| Formula | Symmetry | Method | Remark | Result |
|---|---|---|---|---|
| MgSc2HfO6 | #146 | DFT (PBEsol) | - | polycrystalline shear modulus in the Voigt-Reuss-Hill approximation 80.42 GPa; Hill Young's modulus E_H 208.6 GPa; elastic stiffness c11 304.7 GPa; elastic stiffness c12 145.4 GPa; elastic stiffness c13 102.9 GPa |
| CaLa2SnO | #123 | SevenNet-l3i5 (machine-learned potential) | - | polycrystalline shear modulus in the Voigt-Reuss-Hill approximation 21.67 GPa; Hill Young's modulus E_H 57.82 GPa; elastic stiffness c11 88.56 GPa; elastic stiffness c12 39.95 GPa; elastic stiffness c13 43.89 GPa; elastic stiffness c33 90.78 GPa |
| K2CdO2 | #139 | PET-OMat-S (machine-learned potential) | - | polycrystalline shear modulus in the Voigt-Reuss-Hill approximation 14.22 GPa; Hill Young's modulus E_H 36.23 GPa; elastic stiffness c11 40.11 GPa; elastic stiffness c12 10.70 GPa; elastic stiffness c13 18.04 GPa; elastic stiffness c33 85.04 GPa |
| TiWV2Ge2 | #99 | PET-MAD-S 1.6 (machine-learned potential) | doubtful: the cell is unstable against strain in DFT | polycrystalline shear modulus in the Voigt-Reuss-Hill approximation 50.23 GPa; Hill Young's modulus E_H 137.9 GPa; elastic stiffness c11 216.7 GPa; elastic stiffness c12 209.4 GPa; elastic stiffness c13 105.1 GPa; elastic stiffness c33 350.1 GPa |